DFT results

Within r²SCAN, an O atom (bonded to 4 Zn; 3.16 Å from the defect) at an O vacancy (charge 0; the missing O was bonded to 5 Zn; nearest metals Zn at 1.9 Å, Zn at 2.0 Å, Zn at 2.1 Å, Zn at 2.4 Å and Zn at 2.6 Å) in a-GaZnO (Ga:Zn = 1:5) (remark: such values missed their lab check; a learned potential made the glass) is found to have a ¹⁷O quadrupolar coupling constant C_Q of -2.92 MHz and an EFG tensor asymmetry of 0.81.

cubic strontia(210) surface (space group Fm-3m) (16.2 Å slab, relaxed in the 1×1 cell, cut between atomic planes 1.15 Å apart, with Sr and O outermost on both sides) was studied in r²SCAN (remark: may depend on the slab's thickness; may be a surface state), where its ionization potential (IP) of the highest occupied state equals 3.68 eV.

Within vdW-DF2, ZrCp(NMe2)3 adsorbed on W(110), with half a layer of O in threefold hollows (2×1) (coverage 0.88 per nm², reacted: split into ZrC9H17N2 (on O) and C2H6N (on W), 1 Zr-N and 1 C-H bonds opened and 1 N-H bond formed) (remark: not checked against measurements; other products may be lower) is found to have a reactive adsorption energy relative to the gas-phase molecule (negative = exothermic) of -1.57 eV.

A Ga atom (bonded to 4 O at 1.82 to 1.90 Å) (the higher in coupling of 2 such) in amorphous Ga-Zn oxide (Ga:Zn = 1:1) (defect-free, quenched sample 6) was studied in r²SCAN (remark: such values missed their lab check; a learned potential made the glass), where its ⁷¹Ga quadrupole coupling C_Q (eQV_zz/h) equals 24.7 MHz and its EFG tensor asymmetry equals 0.55.

Within r2SCAN+rVV10, the reaction 1/2 Cl2(g) → Cl(surface) on initially bare Ir(100), after adsorbing 20.4 Cl per nm² (1.18 nm² cell) (remark: this method missed its lab check; a rebuilt layer, which a real surface needn't reach; r2SCAN+rVV10's magnetism here may be an artefact) is found to have a coverage-averaged reaction energy, 0 → this coverage of -1.22 eV and a ΔEr averaged over the coverage interval starting at 13.6 nm⁻² and ending at this coverage of -0.49 eV.

A surface O atom (bonded to 2 H and Ta; donating an H bond to O; 2.3 Å below the adsorbate-free surface's top heavy atom) beside the adsorbed product of the step O-Zr(C5H5)(NMe2)2* + H2O → O-Zr(C5H5)(NMe2)(OH)* + HNMe2 (earlier: ZrCp(NMe2)3 binds at O-H and loses NMe2 as HNMe2) on amorphous Ta₂O₅ surface with OH at an areal density of 4.7 nm⁻² (coverage 0.79 per nm²) was studied in r2SCAN+rVV10 (remark: one small patch, and a learned potential made the glass; the surface is metastable, as it has a lower form; the product may have lower forms), where its distance from O to its nearest bonded H neighbour equals 0.97 Å, its maximum bond distance r_max(O–H) equals 0.98 Å, its length of the O–Ta bond equals 2.35 Å and its H-bond distance between its own H and the accepting O atom equals 2.24 Å.

Within RPBE on r2SCAN+rVV10 geometries, a short-circuited W(110)/Hf₀.₅Zr₀.₅O₂(001)/W(110) capacitor with a polar Pca2_1 film (8 cation planes thick, ordered alloy, bcc W strained to fit the film, abrupt single-domain model, polarization counted from cubic fluorite, with Ta in place of the metal of the electrode's first plane at its top interface, at the top electrode) (remark: the same calculation in r2SCAN+rVV10 missed its lab check; includes any change in the interface's bonding) is found to have a change in electron Schottky barrier height on polarization reversal (P away from minus toward the electrode) of -0.07 eV.

Within r2SCAN+rVV10, the band of the Si-H stretch of SiH bonded to three Si (one mode per cell) at the reacting site after the step AsH3(g) → AsH2* + H* (at the two atoms of one dimer (bare Si and bare Si)) on adsorbate-free Si₀.₇₅Ge₀.₂₅(001)-2×1 (2.4 nm² cell) (remark: the product may have lower forms) is found to have a harmonic frequency of 2161 cm⁻¹, a band position with Morse anharmonic correction of 2082 cm⁻¹ and a harmonic frequency of the deuterated isotopologue (D replacing H) of 1555 cm⁻¹.

Ni(Me-amd)2 adsorbed on Al/Ni-terminated NiAl(110) precovered with 5.5 C2H5 per nm² (1.64 nm² cell, Me-amd: N,N'-dimethylacetamidinate) was studied in r2SCAN+rVV10//rev-vdW-DF2 (remark: the same calculation in rev-vdW-DF2 missed its lab check on clean surfaces; the layer rearranges into a lower form than its reference; it binds differently on the clean surface), where its ΔE_ads relative to the clean surface (positive = weaker adsorption) equals 2.66 eV.

Al on Mg's site next to N on O's site in MgO (space group Fm-3m) (charge +1, spin 1/2, about C2v symmetry, nucleus: O with 6 Mg at 2.09 to 2.11 Å, 3.06 Å from the atom with the most spin, mean of 4 alike) was studied in DD-PBE0 on HSE06 geometries, where its ¹⁷O A_iso equals -0.40 MHz, its anisotropic ¹⁷O hyperfine coupling constant b (A∥ = a + 2b) equals -1.17 MHz, its ¹⁷O quadrupole coupling constant equals 0.13 MHz and its N↑ − N↓ in the atom's Voronoi cell equals 0.004 electrons.

Within PBEsol on HSE06 geometries, Hf on Al's site next to Si on Al's site in α-Al2O3 (space group R-3c) (charge +1, spin 1/2, about C3 symmetry, nucleus: Si with 3 O at 1.68 Å, part of the defect and with the most spin) (remark: this charge is never the stable one; the isotropic part lacks core polarization) is found to have a ²⁹Si Fermi contact term of -1273 MHz and an A_dip(²⁹Si) (A∥ = A_iso + 2A_dip) of -42.5 MHz.

Within HSE06 on r2SCAN geometries, an In atom (bonded to 6 O at 2.11 to 2.37 Å) in a-InGaO (In:Ga = 1:2) (defect-free, quenched sample 7) (remark: such values missed their lab check, which had only other elements; a learned potential made the glass) is found to have a ¹¹⁵In C_Q of 263 MHz.

Ce on Li's site in ferroelectric LiTaO3 (space group R3c) was studied in DD-RSH-CAM (remark: a further charge may be stable; not checked against measurements), where its maximum stable charge state equals 3 e and its lowest thermodynamically stable charge state equals 0.00 e.

an O vacancy near the interface of amorphous La2O3 on amorphous SiO2 (5.8 Å into the amorphous La2O3 from interface 2, at a site bonded to 3 La) was studied in TASK (remark: one site in one model; shallow levels aren't counted; a lower structure may be missing), where its stable charge state at the VBM of amorphous La₂O₃ equals 2 e and its equilibrium defect charge in the n-type limit, EF = EC of amorphous La₂O₃ equals 0.00 e.

AlN:Pb (P63mc, [Pb] = 1.3×10²¹ cm⁻³, 2.78% of Al sites) (periodic array of neutral dopants, at the undoped r2SCAN lattice, no spin-orbit coupling) was studied in LAK on r2SCAN geometries (remark: not checked against measurements), where its mean energy of the majority-spin Pb p level in the conduction band (above the valence band edge) equals 5.86 eV, its bottom of the majority-spin Pb p level in the conduction band (above the valence band edge) equals 5.64 eV, its top of the majority-spin Pb p level in the conduction band (above the valence band edge) equals 6.06 eV, its filling of the majority-spin Pb p level in the conduction band equals 0.0 % and its share on Pb of the majority-spin Pb p level in the conduction band equals 32 %.

Sn on Si's site in IrSi (space group Pnma) (rich limits set by the pure elements or spontaneous vacancies, ignoring other compounds) was studied in r²SCAN (remark: not checked against measurements), where its solution energy of Sn under Ir-rich conditions, relative to bulk Sn equals -0.09 eV and its solution energy of Sn under Si-rich conditions, relative to bulk Sn equals 1.37 eV.

an α-In2Se3-type monolayer of In2SeTe2 (Te-In-Se-In-Te from the bottom) (relaxed from a polar start, fourfold metal below and sixfold above) was studied in HSE06 on r2SCAN+rVV10 geometries (remark: not checked against measurements), where its 2D electric polarization along the upward surface normal equals -10.14 pC/m and its out-of-plane electrostatic potential difference Δφ, vacuum above minus below equals -1.145 V.

a regular hafnium–oxygen bond near the interface of amorphous HfO₂ deposited on amorphous SiO₂ (model 2) (0.9 Å into the amorphous HfO2 from interface 1, total charge 0, reaction: among the atoms of Hf-O + H2, a step that breaks Hf-O and H-H and forms Hf-O, Hf-H, Hf-O and O-H) was studied in r2SCAN+rVV10 (remark: one path at one site in one model; a more direct path may be much lower; may include a change elsewhere in the stack; not checked against measurements), where its barrier for the forward reaction equals 0.60 eV.

Within LAK with a full core hole on r2SCAN geometries, the mean spectrum of 8 random O atoms in In₂O₃ (amorphous) (defect-free, quenched sample 6, 1 eV broadening, energy scale calibrated to ZnO's measured peak) (remark: such values missed their lab check; a learned potential made the glass) is found to have a X-ray absorption onset E_onset at the O K edge (0.25 Mb criterion) of 531.71 eV, a centre of gravity of the oxygen K-edge X-ray absorption spectrum over 528–548 eV of 538.32 eV, an energy of the 1st of 2 peaks in the oxygen K-edge X-ray absorption spectrum of 533.5 eV and an O K-edge absorption peak energy (2nd of 2 peaks) of 539.2 eV.

A C atom (in C4H13N2Si; bonded to 3 H and N; C-N 1.45 Å; one of 2 alike) of reacted SiH(NMe2)3 (split into C4H13N2Si (on Ga and N) and C2H6N (on Ga)) on bare (10-10) face of GaN (coverage 1.01 per nm²) was studied in r2SCAN on r2SCAN+rVV10 geometries (remark: other products may be lower), where its ground-state Bader charge of C equals 0.43 e, its QTAIM charge of C in the presence of the core hole, including the hole's charge equals -0.73 e, its adsorbate's uptake of Bader electrons in response to core ionisation (overstates the charge transfer) equals 0.15 and its spread of the C 1s initial-state shifts across like atoms (highest minus lowest) equals 0.07 eV.

Within LAK ΔSCF on r2SCAN geometries, a Ti atom (bonded to 4 N at 2.02 to 2.11 Å and 1 O at 2.11 Å; 3.0 Å from the defect's centre; in the electrode's outer plane that the polarization points towards) at a Ti vacancy (in the electrode's outer plane that the polarization points towards) in a stack of TiN(111)/Hf₀.₅Zr₀.₅O₂/TiN(111) heterostructure with an orthorhombic Hf₀.₅Zr₀.₅O₂ layer (remark: atoms' shifts narrowly missed their lab check; one small model of the interface; atoms move off their sites; the stack's own moments are left out) is found to have a Ti 2p3/2 XPS peak position in binding energy (EF = 0, calibrated to one measured peak) of 454.46 eV and a Ti 2p XPS chemical shift from the mean line of the electrode interior in the defect-free stack of -0.53 eV.

Within HSE06 on r2SCAN geometries, a Zn atom (bonded to 4 O; 2.72 Å from the defect) at an O vacancy holding one H (charge +1; as H on metal; the missing O was bonded to 1 In and 3 Zn; nearest metals Zn at 2.0 Å, Zn at 2.2 Å, In at 2.6 Å, Zn at 2.7 Å and Zn at 3.2 Å) in a-InZnO (In:Zn = 1:5) (remark: such values missed their lab check; a learned potential made the glass) is found to have an electric quadrupole interaction constant C_Q(⁶⁷Zn) of 37.3 MHz.

Within HSE, oxygen vacancy (V_O) in the vicinity of the HfO₂/GaAs(110) interface (0.8 Å into the amorphous HfO2 from interface 1, the upper (110) face of GaAs against HfO2, at a site bonded to 1 Ga + 2 Hf) (remark: one site in one model) is found to have a total spin magnetization in charge state +1 of 1 Bohr magnetons, a shortest Ga–Hf separation across the vacancy, charge state +1 of 3.44 Å and a highest Hirshfeld atomic spin density, on Ga, q = +1 of 0.30 Bohr magnetons.

H interstitial in 1:2:1 (In:Ga:Zn) amorphous In-Ga-Zn oxide (171-atom sample no. 1) was studied in r2SCAN + transition-state theory (remark: a learned potential made the glass; the activation energy is too high, to judge by measurements), where its Arrhenius pre-exponential of the diffusivity as log10(D0 in cm²/s), q = +1, T = 100–400 °C equals -1.1.

Within HSE, the silicon-titanium pair (Si_C–Ti_Si) in 4H-silicon carbide (space group P6₃mc) (4H polytype, charge +1, spin 1/2, on the quasi-cubic site of C and the quasi-cubic site of Si, about C3v symmetry, nucleus: C with 4 Si at 1.97 to 2.00 Å and 1 Ti at 2.16 Å, 4.66 Å from the atom with the most spin) is found to have an isotropic HFCC for ¹³C of 2.84 MHz, a dipolar ¹³C hyperfine coupling constant T (A∥ = a_iso + 2T) of 3.10 MHz, a N↑ − N↓ in the atom's Voronoi cell of 0.022 electrons, an integrated s spin density inside the atomic PAW sphere of 0.001 electrons and an integrated p spin density inside the atomic PAW sphere of 0.011 electrons.

An In atom (with a share of the trapped electrons; neighbours O at 2.06, 2.21, 2.22, 2.24 and 2.29 Å; nearest metal In at 3.03 Å; 2.75 Å from the defect) at interstitial H (charge -1; as a hydroxyl; nearest metals Zn at 2.5 Å, In at 2.6 Å, In at 2.8 Å, In at 2.9 Å and In at 3.3 Å) in amorphous indium gallium zinc oxide with an atomic ratio of In:Ga:Zn = 10:1:1 was studied in r²SCAN (remark: a learned potential made the glass; it may ionize in a larger cell; metals trap two of the electrons, and in HSE06 such forms are almost never as stable as charge +1), where its number of s electrons gained within the atom's sphere on introducing the defect equals 0.05.

SiH₂I₂* scission to SiHI₂* + H* on Si-terminated PtSi (011) (axis convention b < a < c) precovered by 5.1 F nm⁻² (1.58 nm² cell) was studied in harmonic transition-state theory on rev-vdW-DF2 (remark: this method missed its lab check on clean surfaces' barriers; it may split as it lands), where its log10 k_fwd (s⁻¹) at 200 °C equals 8.0, its log10 k_fwd (s⁻¹) at 300 °C equals 8.8 and its log10 k_fwd (s⁻¹) at 400 °C equals 9.3.

An O atom (bonded to 1 In and 3 Zn at 1.90 to 2.07 Å) in amorphous indium gallium zinc oxide with an atomic ratio of In:Ga:Zn = 1:3:6 (defect-free, quenched sample 7) was studied in HSE06 on r2SCAN geometries (remark: such values missed their lab check; a learned potential made the glass), where its ¹⁷O quadrupolar coupling constant C_Q equals -1.35 MHz.

Within r2SCAN+rVV10//rev-vdW-DF2, the reaction Ti(CH3CH(CH2)CH3)CpCl2* → TiCpCl2* + CH3CH(CH2)CH3* on Al-terminated γ-TiAl(110) (remark: this method puts whole depositions too far uphill; the energy of spin polarization is rev-vdW-DF2's; the slab's lower magnetic state isn't used) is found to have a ΔEr (each adsorbed species calculated separately) of -0.61 eV.

Within DD-RSH-CAM, sodium on the beryllium site (Na_Be) in wurtzite beryllia (remark: this charge state isn't settled) is found to have a nearest-neighbor Na-O distance (charge state +3) of 2.06 Å and an off-center displacement of Na (charge state +3) of 0.34 Å.

V_O in a-In-Si-O (In:Si = 5:1) (mean over 8 sites with 2 In + 1 Si around the O site, Fermi level at the conduction band minimum, against ½O2) was studied in HSE (remark: a learned potential made the glass; not checked against measurements), where its ΔEf (charge +2) equals 2.74 eV.

Within DD-RSH-CAM, Br on O's site in rhombohedral BaTiO3 (space group R3m) (remark: this method missed its lab check on levels) is found to have an emission FWHM at 300 K for hole capture in charge state 0 of 0.79 eV.